Calculated properties

compound	symmetry	case	functional	remark	result
Cd5TeS4	I-4m2	holes	HSE06 + SOC	-	absolute Seebeck coefficient S(T = 900 K) at doping level N = 1e+18 cm⁻³ 700 uV/K; absolute Seebeck coefficient S(T = 900 K) at doping level N = 1e+19 cm⁻³ 504 uV/K; absolute Seebeck coefficient S(T = 900 K) at doping level N = 1e+20 cm⁻³ 309 uV/K; absolute Seebeck coefficient S(T = 900 K) at doping level N = 1e+21 cm⁻³ 111 uV/K
CaBi2Ta2O9	Cmc21	holes	r2SCAN + SOC	The holes are so heavy that they may hop rather than move in bands, which the calculation assumes	absolute Seebeck coefficient S(T = 900 K) at doping level N = 1e+18 cm⁻³ 840 uV/K; absolute Seebeck coefficient S(T = 900 K) at doping level N = 1e+19 cm⁻³ 642 uV/K; absolute Seebeck coefficient S(T = 900 K) at doping level N = 1e+20 cm⁻³ 443 uV/K; absolute Seebeck coefficient S(T = 900 K) at doping level N = 1e+21 cm⁻³ 244 uV/K
strontium bismuth zirconium oxide (SrBi2ZrO6)	R3	holes	r2SCAN + SOC	The holes are so heavy that they may hop rather than move in bands, which the calculation assumes	absolute Seebeck coefficient S(T = 900 K) at doping level N = 1e+18 cm⁻³ 813 uV/K; absolute Seebeck coefficient S(T = 900 K) at doping level N = 1e+19 cm⁻³ 614 uV/K; absolute Seebeck coefficient S(T = 900 K) at doping level N = 1e+20 cm⁻³ 416 uV/K; absolute Seebeck coefficient S(T = 900 K) at doping level N = 1e+21 cm⁻³ 213 uV/K
barium gallium hydride (BaGa2H2)	P-3m1	electrons	r2SCAN + SOC	The undoped crystal's own electrons and holes change the coefficient by 10 μV/K or more up to 10²⁰ per cm³ at 300 K, up to 10²⁰ at 600 K and up to 10²⁰ at 900 K, and the second set's often at heavier doping and lower temperature too. Those values hang on the overlap, and on giving electrons and holes the same relaxation time. r2SCAN can close a real gap. HSE06 gives these bands no gap	absolute Seebeck coefficient S(T = 900 K) at doping level N = 1e+18 cm⁻³ -30 uV/K; absolute Seebeck coefficient S(T = 900 K) at doping level N = 1e+19 cm⁻³ -31 uV/K; absolute Seebeck coefficient S(T = 900 K) at doping level N = 1e+20 cm⁻³ -46 uV/K; absolute Seebeck coefficient S(T = 900 K) at doping level N = 1e+21 cm⁻³ -67 uV/K
silver mercury aluminum telluride (AgHg2AlTe4)	I-42m	electrons	r2SCAN + SOC	The undoped crystal's own electrons and holes change the coefficient by 10 μV/K or more up to 10¹⁸ per cm³ at 600 K and up to 10¹⁸ at 900 K, and the second set's often at heavier doping and lower temperature too. Those values hang on the gap, and on giving electrons and holes the same relaxation time. r2SCAN usually makes a gap too narrow. HSE06 gives these bands a gap of 0.74 eV	absolute Seebeck coefficient S(T = 900 K) at doping level N = 1e+18 cm⁻³ -186 uV/K; absolute Seebeck coefficient S(T = 900 K) at doping level N = 1e+19 cm⁻³ -160 uV/K; absolute Seebeck coefficient S(T = 900 K) at doping level N = 1e+20 cm⁻³ -108 uV/K
Ag3PTe4	Pmn21	electrons	r2SCAN + SOC	The undoped crystal's own electrons and holes change the coefficient by 10 μV/K or more up to 10¹⁸ per cm³ at 300 K, up to 10¹⁹ at 600 K and up to 10²⁰ at 900 K, and the second set's often at heavier doping and lower temperature too. Those values, of which some even have their sign reversed, hang on the gap, and on giving electrons and holes the same relaxation time. r2SCAN usually makes a gap too narrow. HSE06 gives these bands a gap of 0.52 eV	absolute Seebeck coefficient S(T = 900 K) at doping level N = 1e+18 cm⁻³ 1 uV/K; absolute Seebeck coefficient S(T = 900 K) at doping level N = 1e+19 cm⁻³ -36 uV/K; absolute Seebeck coefficient S(T = 900 K) at doping level N = 1e+20 cm⁻³ -196 uV/K; absolute Seebeck coefficient S(T = 900 K) at doping level N = 1e+21 cm⁻³ -99 uV/K
InAs (indium arsenide)	-	electrons	r2SCAN + SOC	The undoped crystal's own electrons and holes change the coefficient by 10 μV/K or more up to 10¹⁸ per cm³ at 600 K and up to 10¹⁸ at 900 K, and the second set's often at heavier doping and lower temperature too. Those values hang on the gap, and on giving electrons and holes the same relaxation time. r2SCAN usually makes a gap too narrow. HSE06 gives these bands a gap of 0.32 eV	absolute Seebeck coefficient S(T = 900 K) at doping level N = 1e+18 cm⁻³ -80 uV/K; absolute Seebeck coefficient S(T = 900 K) at doping level N = 1e+19 cm⁻³ -90 uV/K
lithium silver germanide (Li2AgGe)	R-3m	holes	HSE06 + SOC	-	absolute Seebeck coefficient S(T = 900 K) at doping level N = 1e+18 cm⁻³ 9 uV/K; absolute Seebeck coefficient S(T = 900 K) at doping level N = 1e+19 cm⁻³ 9 uV/K; absolute Seebeck coefficient S(T = 900 K) at doping level N = 1e+20 cm⁻³ 9 uV/K; absolute Seebeck coefficient S(T = 900 K) at doping level N = 1e+21 cm⁻³ 8 uV/K
perovskite BaZrS3	Pnma	electrons	HSE06 + SOC	-	absolute Seebeck coefficient S(T = 900 K) at doping level N = 1e+18 cm⁻³ -680 uV/K; absolute Seebeck coefficient S(T = 900 K) at doping level N = 1e+19 cm⁻³ -482 uV/K; absolute Seebeck coefficient S(T = 900 K) at doping level N = 1e+20 cm⁻³ -287 uV/K; absolute Seebeck coefficient S(T = 900 K) at doping level N = 1e+21 cm⁻³ -108 uV/K
MgSeO3·2H2O	P21/c	electrons	HSE06 + SOC	-	absolute Seebeck coefficient S(T = 900 K) at doping level N = 1e+18 cm⁻³ -737 uV/K; absolute Seebeck coefficient S(T = 900 K) at doping level N = 1e+19 cm⁻³ -538 uV/K; absolute Seebeck coefficient S(T = 900 K) at doping level N = 1e+20 cm⁻³ -341 uV/K; absolute Seebeck coefficient S(T = 900 K) at doping level N = 1e+21 cm⁻³ -150 uV/K
mercury tin selenide (Hg2SnSe4)	I-4	holes	HSE06 + SOC	-	absolute Seebeck coefficient S(T = 900 K) at doping level N = 1e+18 cm⁻³ 629 uV/K; absolute Seebeck coefficient S(T = 900 K) at doping level N = 1e+19 cm⁻³ 471 uV/K; absolute Seebeck coefficient S(T = 900 K) at doping level N = 1e+20 cm⁻³ 284 uV/K; absolute Seebeck coefficient S(T = 900 K) at doping level N = 1e+21 cm⁻³ 133 uV/K
Ca3Ga5 intermetallic	Cmcm	electrons	r2SCAN + SOC	The undoped crystal's own electrons and holes change the coefficient by 10 μV/K or more up to 10²¹ per cm³ at 300 K, up to 10²¹ at 600 K and up to 10²¹ at 900 K, and the second set's often at heavier doping and lower temperature too. Those values, of which some even have their sign reversed, hang on the overlap, and on giving electrons and holes the same relaxation time. r2SCAN can close a real gap. HSE06 gives these bands no gap	absolute Seebeck coefficient S(T = 900 K) at doping level N = 1e+18 cm⁻³ 20 uV/K; absolute Seebeck coefficient S(T = 900 K) at doping level N = 1e+19 cm⁻³ 20 uV/K; absolute Seebeck coefficient S(T = 900 K) at doping level N = 1e+20 cm⁻³ 20 uV/K; absolute Seebeck coefficient S(T = 900 K) at doping level N = 1e+21 cm⁻³ 24 uV/K
Cs2PtI6	Fm-3m	electrons	r2SCAN + SOC	The undoped crystal's own electrons and holes change the coefficient by 10 μV/K or more up to 10¹⁸ per cm³ at 600 K and up to 10¹⁹ at 900 K, and the second set's often at heavier doping and lower temperature too. Those values hang on the gap, and on giving electrons and holes the same relaxation time. r2SCAN usually makes a gap too narrow. HSE06 gives these bands a gap of 1.04 eV	absolute Seebeck coefficient S(T = 900 K) at doping level N = 1e+18 cm⁻³ -217 uV/K; absolute Seebeck coefficient S(T = 900 K) at doping level N = 1e+19 cm⁻³ -286 uV/K; absolute Seebeck coefficient S(T = 900 K) at doping level N = 1e+20 cm⁻³ -219 uV/K; absolute Seebeck coefficient S(T = 900 K) at doping level N = 1e+21 cm⁻³ -64 uV/K
cesium lutetium cadmium telluride (CsLuCdTe3)	Cmcm	holes	r2SCAN + SOC	-	absolute Seebeck coefficient S(T = 900 K) at doping level N = 1e+18 cm⁻³ 584 uV/K; absolute Seebeck coefficient S(T = 900 K) at doping level N = 1e+19 cm⁻³ 387 uV/K; absolute Seebeck coefficient S(T = 900 K) at doping level N = 1e+20 cm⁻³ 202 uV/K; absolute Seebeck coefficient S(T = 900 K) at doping level N = 1e+21 cm⁻³ 64 uV/K
monoclinic Cu2SiS3	Cc	electrons	HSE06 + SOC	-	absolute Seebeck coefficient S(T = 900 K) at doping level N = 1e+18 cm⁻³ -680 uV/K; absolute Seebeck coefficient S(T = 900 K) at doping level N = 1e+19 cm⁻³ -484 uV/K; absolute Seebeck coefficient S(T = 900 K) at doping level N = 1e+20 cm⁻³ -304 uV/K; absolute Seebeck coefficient S(T = 900 K) at doping level N = 1e+21 cm⁻³ -156 uV/K
magnesium mercury sulfide (Mg3HgS4)	Pmn2_1	electrons	r2SCAN + SOC	-	absolute Seebeck coefficient S(T = 900 K) at doping level N = 1e+18 cm⁻³ -489 uV/K; absolute Seebeck coefficient S(T = 900 K) at doping level N = 1e+19 cm⁻³ -294 uV/K; absolute Seebeck coefficient S(T = 900 K) at doping level N = 1e+20 cm⁻³ -125 uV/K
indium molybdenum selenide (InMo3Se3)	P6_3/m	holes	HSE06 + SOC	-	absolute Seebeck coefficient S(T = 900 K) at doping level N = 1e+18 cm⁻³ -1 uV/K; absolute Seebeck coefficient S(T = 900 K) at doping level N = 1e+19 cm⁻³ -1 uV/K; absolute Seebeck coefficient S(T = 900 K) at doping level N = 1e+20 cm⁻³ -2 uV/K
SnGeO4	Cmmm	holes	r2SCAN + SOC	-	absolute Seebeck coefficient S(T = 900 K) at doping level N = 1e+18 cm⁻³ 696 uV/K; absolute Seebeck coefficient S(T = 900 K) at doping level N = 1e+19 cm⁻³ 498 uV/K; absolute Seebeck coefficient S(T = 900 K) at doping level N = 1e+20 cm⁻³ 303 uV/K; absolute Seebeck coefficient S(T = 900 K) at doping level N = 1e+21 cm⁻³ 136 uV/K
SrNb2O3(PO4)2	R-3m	holes	r2SCAN + SOC	-	absolute Seebeck coefficient S(T = 900 K) at doping level N = 1e+18 cm⁻³ 824 uV/K; absolute Seebeck coefficient S(T = 900 K) at doping level N = 1e+19 cm⁻³ 625 uV/K; absolute Seebeck coefficient S(T = 900 K) at doping level N = 1e+20 cm⁻³ 427 uV/K; absolute Seebeck coefficient S(T = 900 K) at doping level N = 1e+21 cm⁻³ 228 uV/K
CaTiF6 (calcium hexafluorotitanate)	Fm-3m	electrons	HSE06 + SOC	The electrons are so heavy that they may hop rather than move in bands, which the calculation assumes	absolute Seebeck coefficient S(T = 900 K) at doping level N = 1e+18 cm⁻³ -887 uV/K; absolute Seebeck coefficient S(T = 900 K) at doping level N = 1e+19 cm⁻³ -688 uV/K; absolute Seebeck coefficient S(T = 900 K) at doping level N = 1e+20 cm⁻³ -490 uV/K; absolute Seebeck coefficient S(T = 900 K) at doping level N = 1e+21 cm⁻³ -290 uV/K
Hg2OCl	C2/c	holes	HSE06 + SOC	-	absolute Seebeck coefficient S(T = 900 K) at doping level N = 1e+18 cm⁻³ 736 uV/K; absolute Seebeck coefficient S(T = 900 K) at doping level N = 1e+19 cm⁻³ 538 uV/K; absolute Seebeck coefficient S(T = 900 K) at doping level N = 1e+20 cm⁻³ 341 uV/K; absolute Seebeck coefficient S(T = 900 K) at doping level N = 1e+21 cm⁻³ 151 uV/K
CuGaTeSe	I2_12_12_1	electrons	HSE06 + SOC	-	absolute Seebeck coefficient S(T = 900 K) at doping level N = 1e+18 cm⁻³ -408 uV/K; absolute Seebeck coefficient S(T = 900 K) at doping level N = 1e+19 cm⁻³ -232 uV/K; absolute Seebeck coefficient S(T = 900 K) at doping level N = 1e+20 cm⁻³ -135 uV/K
K2SrCr2O8	R-3m	holes	HSE06 + SOC	-	absolute Seebeck coefficient S(T = 900 K) at doping level N = 1e+18 cm⁻³ 812 uV/K; absolute Seebeck coefficient S(T = 900 K) at doping level N = 1e+19 cm⁻³ 614 uV/K; absolute Seebeck coefficient S(T = 900 K) at doping level N = 1e+20 cm⁻³ 416 uV/K; absolute Seebeck coefficient S(T = 900 K) at doping level N = 1e+21 cm⁻³ 224 uV/K
hexagonal Dy(OH)3	P63/m	electrons	r2SCAN + SOC	-	absolute Seebeck coefficient S(T = 900 K) at doping level N = 1e+18 cm⁻³ -568 uV/K; absolute Seebeck coefficient S(T = 900 K) at doping level N = 1e+19 cm⁻³ -370 uV/K; absolute Seebeck coefficient S(T = 900 K) at doping level N = 1e+20 cm⁻³ -184 uV/K; absolute Seebeck coefficient S(T = 900 K) at doping level N = 1e+21 cm⁻³ -54 uV/K